Calculated properties

* tetragonal AlGaN2 [P4/mmm, tetragonal], +1.6% (001) biaxial strain, out-of-plane dimension fixed: SCAN strain energy 7.872 meV per atom, ⟨σ_∥⟩ (tension positive) 9.281 GPa
* β-gallium oxide [C2/m, monoclinic], +1% biaxial strain parallel to (100): GFN1-xTB (tight binding) strain energy 0.843 meV per atom, ⟨σ_∥⟩ (tension positive) 1.213 GPa
* δ2-molybdenum mononitride, +1.6% (11-20) biaxial strain, out-of-plane dimension fixed: DFT-PBEsol (remark: doubtful) strain energy 14.13 meV per atom
* Ta5NbSb2 [P-4m2], +1% biaxial strain in the (001) plane: PET-OMAD-S (machine-learned potential) strain energy 4.002 meV per atom, ⟨σ_∥⟩ (tension positive) 3.561 GPa